Calculated properties

| crystal | system | functional | remark | result |
|---|---|---|---|---|
| the aqueous reaction H2O2 + Si(OH)3(OIn(OH)2(H2O)) → In(OH)2(OOH)(H2O) + Si(OH)4 | undissociated molecules at 1 mol/L in pure water, no explicit solvent | DLPNO-CCSD(T)/CBS//B3LYP-D4 plus ωB97M-V/SMD solvation | checked against only a few measurements | Gibbs energy of reaction at 25 °C 27.3 kJ/mol |
| aqueous-phase reaction between SiH₂(NH₂)(SiH₃) and H₂O₂ forming SiH₂(NH₂)(OSiH₃) and H₂O | 1 mol dm⁻³ in pure water, undissociated forms, no explicit solvent | ωB97M-V/C-PCM//B3LYP-D4 | checked against only a few measurements | Gibbs energy of reaction at 25 °C -536.7 kJ/mol |
| aqueous-phase reaction between H₂O₂ and Zr(OH)(OSiH₃)₃ forming Zr(OH)(OOH)(OSiH₃)₂ and SiH₃(OH) | 1 mol dm⁻³ in pure water, undissociated forms, no explicit solvent | ωB97M-V/C-PCM//B3LYP-D4 | checked against only a few measurements | Gibbs energy of reaction at 25 °C 12.7 kJ/mol |
| the aqueous reaction H3PO4 + Sn(OH)(CH3)2(OSn(OH)2(CH3)) → Sn(OH)(CH3)2(OP(O)(OH)2) + Sn(OH)3(CH3) | undissociated molecules at 1 mol/L in pure water, no explicit solvent | r²SCAN-D4/SMD//B3LYP-D4 | checked against only a few measurements | Gibbs energy of reaction at 25 °C -44.3 kJ/mol |
| aqueous-phase reaction between Si(NH₂)(NHSiH₃)₃ and H₂O₂ forming SiH₃(NH₂) and Si(NH₂)(OOH)(NHSiH₃)₂ | 1 mol dm⁻³ in pure water, undissociated forms, no explicit solvent | ωB97M-V/C-PCM//B3LYP-D4 | checked against only a few measurements | Gibbs energy of reaction at 25 °C -27.8 kJ/mol |
| reaction H₂O + In(OH)₂(NHInCl₂(H₂O))(H₂O) → In(OH)₂(NH₂)(H₂O) + InCl₂(OH)(H₂O) in water | 1 mol dm⁻³ in pure water, undissociated forms, no explicit solvent | PBE0-D3(BJ)/SMD//B3LYP-D4 | checked against only a few measurements | Gibbs energy of reaction at 25 °C 16.9 kJ/mol |
| aqueous-phase reaction between HBr and Se(GeH₃)(GeH₂OH) forming SeH(GeH₃) and GeH₂Br(OH) | 1 mol dm⁻³ in pure water, undissociated forms, no explicit solvent | ωB97M-V/C-PCM//B3LYP-D4 | checked against only a few measurements | Gibbs energy of reaction at 25 °C -25.5 kJ/mol |
| aqueous-phase reaction between HOCl and SiH₃(GeH₃) forming HCl and SiH₂(OH)(GeH₃) | 1 mol dm⁻³ in pure water, undissociated forms, no explicit solvent | ωB97M-V/C-PCM//B3LYP-D4 | checked against only a few measurements | Gibbs energy of reaction at 25 °C -322.7 kJ/mol |
| aqueous-phase reaction between SiF₃(CH₂CH₃) and H₂O forming CH₃(CH₃) and SiF₃(OH) | 1 mol dm⁻³ in pure water, undissociated forms, no explicit solvent | r²SCAN-D4/SMD//B3LYP-D4 | checked against only a few measurements | Gibbs energy of reaction at 25 °C -95.1 kJ/mol |
| conversion of H₃PO₄ and Ti(OH)₃(NHTiF₃) to TiF₃(OP(O)(OH)₂) and Ti(OH)₃(NH₂) in aqueous medium | 1 mol dm⁻³ in pure water, undissociated forms, no explicit solvent | LC-ωPBE-D3(BJ)/SMD//B3LYP-D4 | checked against only a few measurements | Gibbs energy of reaction at 25 °C -84.4 kJ/mol |
| the aqueous reaction S(O)2(OH)(OOH) + Si2H6 → H2SO4 + SiH2(OH)(SiH3) | undissociated molecules at 1 mol/L in pure water, no explicit solvent | ωB97M-V/SMD//B3LYP-D4 | checked against only a few measurements | Gibbs energy of reaction at 25 °C -428.3 kJ/mol; electronic energy of reaction -434.9 kJ/mol |
| transformation of Ga(NH₂)₂(NH₃)(NHGa(NH₂)₂(NH₃)) into GaF(NH₂)₂(NH₃) and Ga(NH₂)₃(NH₃) by reaction with HF under aqueous conditions | 1 mol dm⁻³ in pure water, undissociated forms, no explicit solvent | DLPNO-CCSD(T)/CBS//B3LYP-D4 plus ωB97M-V/SMD solvation | checked against only a few measurements; the continuum hydrates HF too weakly | Gibbs energy of reaction at 25 °C -70.9 kJ/mol |
| aqueous-phase reaction between NH₂OH and Si(GeH₃)₄ forming Si(GeH₃)₃(ONH₂) and GeH₄ | 1 mol dm⁻³ in pure water, undissociated forms, no explicit solvent | ωB97M-V/C-PCM//B3LYP-D4 | checked against only a few measurements | Gibbs energy of reaction at 25 °C -35.0 kJ/mol |